Simulation summary

RPBE + transition-state theory with a kT/h prefactor gives a Si dangling bond (backed by two Si and one Ge, a model of the Pb1 centre) near the interface of Si0.75Ge0.25(001)/SiO2 interface with Si0.75Ge0.25 pseudomorphically strained to Si (1.0 Å into the Si0.75Ge0.25 from interface 1, total charge 0, reaction: Si-F → bare Si + F in a nearby bond) (remark: one path at one site in one model; the bonds that change differ from those named; not checked against measurements) a common logarithm of the forward rate per second at 125 °C of -12.4, a common logarithm of the forward rate per second at 400 °C of -1.8, a log10 of the reverse rate in s⁻¹ at 125 °C of 9.0 and a log10 of the reverse rate in s⁻¹ at 400 °C of 10.8.

RPBE + transition-state theory with a kT/h prefactor predicts that a silicon dangling bond back-bonded to one silicon and two germanium atoms near the interface of HfO2/SiO2 on Si0.75Ge0.25(001) biaxially strained to match silicon (0.6 Å into the Si0.75Ge0.25 from interface 4, the lower (001) face of Si0.75Ge0.25 against SiO2, total charge 0, reaction: Si-F → bare Si + F in a nearby bond) (remark: one path at one site in one model; more than one step, with one saddle converged; not checked against measurements) has a common logarithm of the forward rate per second at 125 °C of -13.7, a common logarithm of the forward rate per second at 400 °C of -2.6, a log10 of the reverse rate in s⁻¹ at 125 °C of 6.2 and a log10 of the reverse rate in s⁻¹ at 400 °C of 9.2.